Calculated properties

With DFT-r2SCAN, we obtain for the (110) face of orthorhombic tridymite (SiO2) [C2221, no. 20] (film 13.2 angstroms in thickness) a valence band maximum below the vacuum level of 6.60 eV. In the lab, SiO2 (amorphous) shows an ionisation energy of 9.4 eV. With TPSS, we obtain for a slab model of the (10-10) surface of GaN (slab thickness of about 8 Å) a valence band maximum below the vacuum level of 5.60 eV. Calculations on the (100) surface of anatase HfO2 [I41/amd] (7.9 Å film) with DFT-PBE yield a valence band maximum below the vacuum level of 6.68 eV. With DFT-PBE, we obtain for the (0001) face of beta-Ge3N4 (film 6.2 angstroms in thickness) a valence band maximum below the vacuum level of 6.05 eV.